At the rev-vdW-DF2 level, the reaction Cu(P(CH3)3)Cp(g) + 25/2 O3(g) → Cu(s) + P(CH3)3(g) + 5 CO2(g) + 25/2 O2(g) + 5/2 H2O(g) (remark: this method missed its lab check, putting depositions too far uphill) shows a reaction energy (electronic) of -43.16 eV, a Gibbs free energy change at 200 °C for gaseous reactants and products each at 1 bar of -48.00 eV, a Gibbs free energy change at 300 °C for gaseous reactants and products each at 1 bar of -49.05 eV and a Gibbs free energy change at 400 °C for gaseous reactants and products each at 1 bar of -50.08 eV.

At the rev-vdW-DF2 level, the reaction MoO2Br2(g) + 3/2 Si2Cl6(g) + 13/2 H2(g) → MoSi2(s) + SiBr2(g) + 9 HCl(g) + 2 H2O(g) (remark: this method missed its lab check, putting depositions too far uphill) shows a reaction energy (electronic) of 5.72 eV, a Gibbs free energy change at 200 °C for gaseous reactants and products each at 1 bar of 3.64 eV, a Gibbs free energy change at 300 °C for gaseous reactants and products each at 1 bar of 3.15 eV and a Gibbs free energy change at 400 °C for gaseous reactants and products each at 1 bar of 2.67 eV.

According to r2SCAN+rVV10//rev-vdW-DF2, the reaction 0.3617 W(s) + H2O(g) → 0.02128 W17O47(s) + H2(g) (remark: not checked against measurements) has a reaction energy (electronic) of -0.68 eV, a Gibbs free energy change at 200 °C for gaseous reactants and products each at 1 bar of -0.66 eV, a Gibbs free energy change at 300 °C for gaseous reactants and products each at 1 bar of -0.62 eV and a Gibbs free energy change at 400 °C for gaseous reactants and products each at 1 bar of -0.59 eV.

At the rev-vdW-DF2 level, the reaction ScCp3(g) + 63/5 Al(CH3)2Cl(g) → Al3Sc(s) + 33/10 AlCp(g) + 63/10 Al(CH3)Cl2(g) + 3/2 H2(g) + 87/5 CH3(g) (remark: this method missed its lab check, putting depositions too far uphill) shows a reaction energy (electronic) of 36.90 eV, a Gibbs free energy change at 200 °C for gaseous reactants and products each at 1 bar of 26.02 eV, a Gibbs free energy change at 300 °C for gaseous reactants and products each at 1 bar of 24.15 eV and a Gibbs free energy change at 400 °C for gaseous reactants and products each at 1 bar of 22.30 eV.

At the RPBE//rev-vdW-DF2 level, the reaction Mo((CH3)3CN)2(N(CH3)2)2(g) + 2 NH3(g) → MoN(s) + 2 CH3C(CH2)CH3(g) + 4 HCN(g) + 8 H2(g) + 1/2 N2(g) (remark: this method missed its lab check, putting depositions too far uphill) shows a reaction energy (electronic) of 8.34 eV, a Gibbs free energy change at 200 °C for gaseous reactants and products each at 1 bar of -1.26 eV, a Gibbs free energy change at 300 °C for gaseous reactants and products each at 1 bar of -2.83 eV and a Gibbs free energy change at 400 °C for gaseous reactants and products each at 1 bar of -4.41 eV.

At the rev-vdW-DF2 level, the reaction 5 Sc(MeCp)3(g) + 9/2 SiCl4(g) → Sc5Si3(s) + 15 cyclo[C(CH2)CHCHCHCH](g) + 3/2 SiCl2(g) + 15 HCl(g) (remark: this method missed its lab check, putting depositions too far uphill) shows a reaction energy (electronic) of 43.52 eV, a Gibbs free energy change at 200 °C for gaseous reactants and products each at 1 bar of 24.87 eV, a Gibbs free energy change at 300 °C for gaseous reactants and products each at 1 bar of 21.52 eV and a Gibbs free energy change at 400 °C for gaseous reactants and products each at 1 bar of 18.18 eV.

According to RPBE//rev-vdW-DF2, W(C6H6)2 (g) + 18 CH3CH2OH (g) = W (s) + 18 CH3CHO (g) + 12 CH4 (g) (remark: this method missed its lab check, putting depositions too far uphill) has a reaction energy (electronic) of -2.95 eV, a Gibbs free energy change at 200 °C for gaseous reactants and products each at 1 bar of -13.35 eV, a Gibbs free energy change at 300 °C for gaseous reactants and products each at 1 bar of -15.09 eV and a Gibbs free energy change at 400 °C for gaseous reactants and products each at 1 bar of -16.83 eV.

At the optB88-vdW//rev-vdW-DF2 level, the reaction Co(iPr-dad)2(g) + AlH(CH3)2(g) → CoAl(s) + 14/3 CH3CCH(g) + 4 HCN(g) + 49/6 H2(g) (iPr-dad: 1,4-diisopropyl-1,4-diazabutadiene) (remark: this method missed its lab check, putting depositions too far uphill) shows a reaction energy (electronic) of 16.18 eV, a Gibbs free energy change at 200 °C for gaseous reactants and products each at 1 bar of 3.63 eV, a Gibbs free energy change at 300 °C for gaseous reactants and products each at 1 bar of 1.48 eV and a Gibbs free energy change at 400 °C for gaseous reactants and products each at 1 bar of -0.68 eV.

According to rev-vdW-DF2, the reaction 5 Ti(N(CH3)2)2Cl2(g) + 11 Si2Cl6(g) → Ti5Si3(s) + 19 SiCl4(g) + 10 CH3NCH2(g) + 5 H2(g) (remark: this method missed its lab check, putting depositions too far uphill) has a reaction energy (electronic) of 16.30 eV, a Gibbs free energy change at 200 °C for gaseous reactants and products each at 1 bar of 3.70 eV, a Gibbs free energy change at 300 °C for gaseous reactants and products each at 1 bar of 1.54 eV and a Gibbs free energy change at 400 °C for gaseous reactants and products each at 1 bar of -0.61 eV.

At the r2SCAN+rVV10//rev-vdW-DF2 level, the reaction Ni(CH2CHCH2)Cp(g) + 7/2 AlH3(N(CH3)3)(g) → NiAl3(s) + 1/2 AlCp(g) + 1/2 CpH(g) + 7/2 N(CH3)3(g) + C2H4(g) + 7/2 H2(g) + CH4(g) (remark: this method missed its lab check, putting depositions too far uphill) shows a reaction energy (electronic) of -2.55 eV, a Gibbs free energy change at 200 °C for gaseous reactants and products each at 1 bar of -5.80 eV, a Gibbs free energy change at 300 °C for gaseous reactants and products each at 1 bar of -6.47 eV and a Gibbs free energy change at 400 °C for gaseous reactants and products each at 1 bar of -7.15 eV.

At the rev-vdW-DF2 level, the reaction NiCl2(g) + HCHO(g) → Ni(s) + CO(g) + 2 HCl(g) (remark: this method missed its lab check, putting depositions too far uphill) shows a reaction energy (electronic) of -1.01 eV, a Gibbs free energy change at 200 °C for gaseous reactants and products each at 1 bar of -1.64 eV, a Gibbs free energy change at 300 °C for gaseous reactants and products each at 1 bar of -1.74 eV and a Gibbs free energy change at 400 °C for gaseous reactants and products each at 1 bar of -1.84 eV.

At the RPBE//rev-vdW-DF2 level, the reaction 1/2 [Al(N(CH3)2)3]2(g) + NiCp(NO)(g) → NiAl(s) + CpH(g) + 3 CH3NCH2(g) + 1/2 N2(g) + H2O(g) (remark: this method missed its lab check, putting depositions too far uphill) shows a reaction energy (electronic) of 0.36 eV, a Gibbs free energy change at 200 °C for gaseous reactants and products each at 1 bar of -3.16 eV, a Gibbs free energy change at 300 °C for gaseous reactants and products each at 1 bar of -3.82 eV and a Gibbs free energy change at 400 °C for gaseous reactants and products each at 1 bar of -4.48 eV.

At the optB88-vdW//rev-vdW-DF2 level, the reaction Al(CH3CH(CH2)CH3)3(g) + 1/2 [CoCl2]2(g) → Co(s) + Al(CH3CH(CH2)CH3)Cl2(g) + 2 CH3C(CH2)CH3(g) + H2(g) (remark: this method missed its lab check, putting depositions too far uphill) shows a reaction energy (electronic) of -1.45 eV, a Gibbs free energy change at 200 °C for gaseous reactants and products each at 1 bar of -3.41 eV, a Gibbs free energy change at 300 °C for gaseous reactants and products each at 1 bar of -3.76 eV and a Gibbs free energy change at 400 °C for gaseous reactants and products each at 1 bar of -4.11 eV.

At the optB88-vdW//rev-vdW-DF2 level, the reaction RuH2(PF3)4(g) + AlH3(N(CH3)3)(g) → RuAl(s) + N(CH3)3(g) + 4 PF3(g) + 5/2 H2(g) (remark: this method missed its lab check, putting depositions too far uphill) shows a reaction energy (electronic) of 1.03 eV, a Gibbs free energy change at 200 °C for gaseous reactants and products each at 1 bar of -3.05 eV, a Gibbs free energy change at 300 °C for gaseous reactants and products each at 1 bar of -3.82 eV and a Gibbs free energy change at 400 °C for gaseous reactants and products each at 1 bar of -4.59 eV.

According to RPBE//rev-vdW-DF2, the reaction 2 Ti(N(CH3)2)2Cl2(g) + 2 SiH4(g) → TiSi2(s) + TiCl4(g) + 4 CH3NCH2(g) + 6 H2(g) (remark: this method missed its lab check, putting depositions too far uphill) has a reaction energy (electronic) of 4.96 eV, a Gibbs free energy change at 200 °C for gaseous reactants and products each at 1 bar of -0.04 eV, a Gibbs free energy change at 300 °C for gaseous reactants and products each at 1 bar of -0.90 eV and a Gibbs free energy change at 400 °C for gaseous reactants and products each at 1 bar of -1.78 eV.

At the r2SCAN+rVV10//rev-vdW-DF2 level, the deposition of HfSi(s) from HfBr4(g) and 3 SiH3N(CH3)2(g), releasing 3 HN(CH3)2(g), 2 SiBr2(g) and 3 H2(g) (remark: this method missed its lab check, putting depositions too far uphill) shows a reaction energy (electronic) of 4.81 eV, a Gibbs free energy change at 200 °C for gaseous reactants and products each at 1 bar of 2.42 eV, a Gibbs free energy change at 300 °C for gaseous reactants and products each at 1 bar of 1.92 eV and a Gibbs free energy change at 400 °C for gaseous reactants and products each at 1 bar of 1.43 eV.

At the r2SCAN+rVV10//rev-vdW-DF2 level, the reaction Sc(MeCp)3(g) + 3 SiH2I2(g) → ScSi(s) + 3 cyclo[C(CH2)CHCHCHCH](g) + 2 SiHI3(g) + 7/2 H2(g) (remark: this method missed its lab check, putting depositions too far uphill) shows a reaction energy (electronic) of 6.12 eV, a Gibbs free energy change at 200 °C for gaseous reactants and products each at 1 bar of 2.78 eV, a Gibbs free energy change at 300 °C for gaseous reactants and products each at 1 bar of 2.20 eV and a Gibbs free energy change at 400 °C for gaseous reactants and products each at 1 bar of 1.61 eV.

According to optB88-vdW//rev-vdW-DF2, the reaction Rh(EtCp)(CO)2(g) + 2 CH3OH(g) → Rh(s) + EtCpH(g) + 1/20 cyclo[C(CHCH3)CHCHCHCH](g) + 2 CO2(g) + 33/20 CH4(g) (EtCpH: 1-ethylcyclopentadiene) (remark: this method missed its lab check, putting depositions too far uphill) has a reaction energy (electronic) of -2.11 eV, a Gibbs free energy change at 200 °C for gaseous reactants and products each at 1 bar of -3.07 eV, a Gibbs free energy change at 300 °C for gaseous reactants and products each at 1 bar of -3.24 eV and a Gibbs free energy change at 400 °C for gaseous reactants and products each at 1 bar of -3.41 eV.

At the optB88-vdW//rev-vdW-DF2 level, the reaction Ir(CH2CHCH2)(CO)3(g) + 19/4 O2(g) → Ir(s) + 6 CO2(g) + 2 H2(g) + 1/2 H2O(g) (remark: this method missed its lab check, putting depositions too far uphill) shows a reaction energy (electronic) of -20.81 eV, a Gibbs free energy change at 200 °C for gaseous reactants and products each at 1 bar of -22.18 eV, a Gibbs free energy change at 300 °C for gaseous reactants and products each at 1 bar of -22.43 eV and a Gibbs free energy change at 400 °C for gaseous reactants and products each at 1 bar of -22.68 eV.

According to RPBE//rev-vdW-DF2, the reaction 10/3 Al(CH3CH(CH2)CH3)3(g) + RuCl4(g) → RuAl2(s) + 4/3 AlCl3(g) + 10 CH3C(CH2)CH3(g) + 5 H2(g) (remark: this method missed its lab check, putting depositions too far uphill) has a reaction energy (electronic) of -3.05 eV, a Gibbs free energy change at 200 °C for gaseous reactants and products each at 1 bar of -12.75 eV, a Gibbs free energy change at 300 °C for gaseous reactants and products each at 1 bar of -14.47 eV and a Gibbs free energy change at 400 °C for gaseous reactants and products each at 1 bar of -16.20 eV.

According to optB88-vdW//rev-vdW-DF2, the reaction Cu(acac)2(g) + 3/2 [AlCl3]2(g) + 5/2 H2(g) → CuAl(s) + 2 Al(acac)Cl2(g) + 5 HCl(g) (acac: acetylacetonate) (remark: this method missed its lab check, putting depositions too far uphill) has a reaction energy (electronic) of 1.17 eV, a Gibbs free energy change at 200 °C for gaseous reactants and products each at 1 bar of -0.21 eV, a Gibbs free energy change at 300 °C for gaseous reactants and products each at 1 bar of -0.50 eV and a Gibbs free energy change at 400 °C for gaseous reactants and products each at 1 bar of -0.78 eV.

At the rev-vdW-DF2 level, the reaction Zr(N(CH3)2)3Cp(g) + 2 SiH4(g) → ZrSi2(s) + 3 CH3NCH2(g) + 5/2 C2H4(g) + 3 H2(g) (remark: this method missed its lab check, putting depositions too far uphill) shows a reaction energy (electronic) of 3.62 eV, a Gibbs free energy change at 200 °C for gaseous reactants and products each at 1 bar of -0.41 eV, a Gibbs free energy change at 300 °C for gaseous reactants and products each at 1 bar of -1.19 eV and a Gibbs free energy change at 400 °C for gaseous reactants and products each at 1 bar of -1.97 eV.

According to optB88-vdW//rev-vdW-DF2, the reaction 22 HfSi(s) + Hf(N(CH3)2)4(g) → 11 HfSi2(s) + 8 HfC(s) + 4 HfN(s) + 12 H2(g) (remark: this method missed its lab check, putting depositions too far uphill) has a reaction energy (electronic) of -9.53 eV, a Gibbs free energy change at 200 °C for gaseous reactants and products each at 1 bar of -18.18 eV, a Gibbs free energy change at 300 °C for gaseous reactants and products each at 1 bar of -19.36 eV and a Gibbs free energy change at 400 °C for gaseous reactants and products each at 1 bar of -20.61 eV.

According to RPBE//rev-vdW-DF2, the reaction Ta((CH3)3CN)(N(CH3)2)3(g) + 2 SiH2Cl2(g) → TaSi2(s) + CH3C(CH2)CH3(g) + 2 CH3NCH2(g) + 2 HCN(g) + 7/2 H2(g) + 4 HCl(g) (remark: this method missed its lab check, putting depositions too far uphill) has a reaction energy (electronic) of 8.29 eV, a Gibbs free energy change at 200 °C for gaseous reactants and products each at 1 bar of 0.87 eV, a Gibbs free energy change at 300 °C for gaseous reactants and products each at 1 bar of -0.44 eV and a Gibbs free energy change at 400 °C for gaseous reactants and products each at 1 bar of -1.76 eV.